Q: What does optB88-vdW//r²SCAN+rVV10 give for tetrakis(dimethylamido)hafnium adsorbed on a full inhibitor layer of butanethiol (bound by BuSH + OH* → C4H9S* + H2O; 3.0 per nm²) on hydroxylated ZrO2(-111) in the monoclinic phase, with 4.5 bridging OH/nm² (1.33 nm² cell) (remark: not checked against measurements)?
A: The molecular adsorption energy (negative if bound) is -1.28 eV.

Task: estimate the ωB97M-V//ωB97X-D3(BJ) result for the gas-phase dissociation GaClBr⁻ → GaCl + Br⁻ (remark: not checked against measurements).
Answer: energy of dissociation at 0 K 1.27 eV

Task: estimate the transition-state theory on rev-vdW-DF2//r²SCAN+rVV10 result for the reaction Si-H* + aniline → Si-NHPh* + H2 on Si0.5Ge0.5(100)-(2×1) slab with one H adsorbed on each atom of the surface dimers (1.22 nm² cell, gas at 10 Pa) (remark: not checked against measurements; one random arrangement of the alloy).
Answer: base-10 logarithm of the product desorption rate constant in s⁻¹ at 250 °C 12.9

Q: What does GGA-PBEsol give for cobalt on the Sc sublattice at the Σ5 (210)[001] symmetric tilt grain boundary in L1₂-ordered Al3Sc (0.89 solute atoms per nm²) (remark: not checked against measurements)?
A: The ΔE_seg, most stable site, referenced to the like site in bulk Al3Sc (negative for binding) is -1.03 eV.

Task: estimate the optB88-vdW//r²SCAN+rVV10 result for the reaction butanal → butanal* (bound by its C and its O) on amorphous Al2O3 with 7.2 OH per nm² (1.11 nm² cell) (remark: not checked against measurements; one patch of a glass that a learned potential made; the product is barely a minimum; the slab has a lower form).
Answer: reaction energy before product desorption, relative to the separated reactants -0.63 eV

Q: What does ωB97M-V//ωB97X-D3(BJ) give for electron-impact dissociative attachment of VCl3I gas forming VCl3 and I⁻ (remark: not checked against measurements; unsure, as CCSD(T) disagrees)?
A: The reaction threshold energy from thermochemistry at 0 K is -1.57 eV.

Task: estimate the CCSD(T)//ωB97X-D3(BJ) result for the GaCl(NSi2H6)⁺ + Cl + 2e⁻ channel in electron ionization of gaseous GaCl2(NSi2H6) (remark: not checked against measurements).
Answer: reaction threshold energy from thermochemistry at 0 K 11.59 eV

Q: What does scalar-relativistic ωB97M-V give for the Tc–Rh pair (neutral atoms, isolated) (lowest electronic state found, head-on collision, by centre-of-mass energy) (remark: not checked against measurements)?
A: The distance of closest approach at 1 eV is 1.757 angstrom, the distance of closest approach at 3 eV is 1.667 angstrom, the distance of closest approach at 10 eV is 1.516 angstrom, the distance of closest approach at 30 eV is 1.343 angstrom, the distance of closest approach at 100 eV is 1.121 angstrom and the distance of closest approach at 300 eV is 0.908 angstrom.

Task: estimate the HISS result for Al on Ga's site near the interface of amorphous Al2O3 on amorphous InGaZnO4 (2.2 Å into the amorphous InGaZnO4 from interface 1) (remark: one site in one model; a metastable level in HSE06; includes a wider rearrangement of the stack; the same calculation in HSE06 missed its lab check).
Answer: (+2/+1) charge transition level above the VBM of amorphous InGaZnO4 2.42 eV and (+1/0) charge transition level above the VBM of amorphous InGaZnO4 1.39 eV

Task: estimate the r²SCAN result for Na_Ti in tausonite (strontium titanium trioxide).
Answer: Bader charge on Na for defect charge state q = -1 0.84 e and Bader charge on Na for defect charge state q = -3 0.85 e

Q: What does DD-r²SCAN give for the (H_i–F_O) defect complex in wurtzite beryllium monoxide (in its lowest form at each charge) (remark: not checked against measurements)?
A: The lowest eigenvalue of the elastic dipole tensor in charge state 0 (positive for lattice expansion) is 7.3 eV, the middle principal value of the elastic dipole tensor Pij at q = 0 (positive = expands the crystal) is 9.8 eV and the largest eigenvalue of the defect force-dipole tensor at charge 0 (positive when the defect expands the lattice) is 17.7 eV.

Task: estimate the HSE06 (partly with r²SCAN force constants) + T-matrix and Boltzmann transport result for B_Ga in gallium monoarsenide (GaAs) (neutral, 1e20 defects/cm³) (remark: the same calculation in r2SCAN missed its lab check).
Answer: mean phonon-defect scattering rate at 0.5 THz (force-constant perturbation only) 0.0084 ns⁻¹, mean phonon-defect scattering rate at 1 THz (force-constant perturbation only) 0.16 ns⁻¹, mean phonon-defect scattering rate at 1.5 THz (force-constant perturbation only) 1.4 ns⁻¹, mean phonon-defect scattering rate at 2 THz (force-constant perturbation only) 11 ns⁻¹, mean phonon-defect scattering rate at 3 THz (force-constant perturbation only) 59 ns⁻¹ and mean phonon-defect scattering rate at 4 THz (force-constant perturbation only) 6.0 ns⁻¹